DFT results

| compound | system | method | remark | height of the middle anion above the metals' mean at s = 5.31 Å [Å] |
|---|---|---|---|---|
| 2D In2S3 monolayer of the α-In2Se3 structure type | at -2% biaxial strain, uniform polarization reversal at fixed lattice, starting with the fourfold metal below and sixfold above, s is the path length over all atoms | r2SCAN+rVV10 | not checked against measurements | -0.36 |